Simulation summary

DFT (r2SCAN) run on triclinic hilgardite (Ca₂H₂B₅O₁₀Cl) in P1, neutral H vacancy (site 1 of 2), 40-atom cell finished: total spin moment per cell = 1 Bohr magnetons, maximum local spin moment = 0.519 Bohr magnetons
DFT (PBEsol) run on hexagonal Nb₂Mn₃Ir in P6₃/mmc, neutral Mn vacancy, 36-atom cell (remark: doubtful) finished: total spin moment per cell = 0.000 Bohr magnetons, maximum local spin moment = 0.000 Bohr magnetons
DFT (LDA) run on triclinic HgZnC₄N₄Se₄ in P1, neutral N vacancy, 28-atom cell finished: total spin moment per cell = 1 Bohr magnetons, maximum local spin moment = 0.653 Bohr magnetons
SCAN+rVV10 run on tetragonal Ta₂VO₆ in P4₂/mnm, substitutional Ru on the vanadium site, 1 in 4 (remark: not the ground state) finished: total spin moment per cell = 9 Bohr magnetons, maximum local spin moment = 2.446 Bohr magnetons
r2SCAN+D3(BJ) run on orthorhombic OsCl₄ in Cmmm, neutral Cl vacancy (1-fold site), 30-atom cell finished: total spin moment per cell = 1 Bohr magnetons, maximum local spin moment = 1.194 Bohr magnetons
AK13 run on B-type Sc2O3 in C2/m, P substituting for O (site 3 of 5), 1 in 27 finished: total spin moment per cell = 0.999 Bohr magnetons, maximum local spin moment = 0.355 Bohr magnetons
DFT (PBEsol) run on τ-MnAl, substitutional Ta on the Mn site, 1 in 16 (remark: doubtful) finished: total spin moment per cell = 34.39 Bohr magnetons
DFT (PBEsol) run on Nb2O5 in P-1, Ge substituting for Nb, 1 in 8 (remark: doubtful: it relaxed to a cell whose proportions differ from the given one's by over 8%) finished: total spin moment per cell = 1 Bohr magnetons, maximum local spin moment = 0.584 Bohr magnetons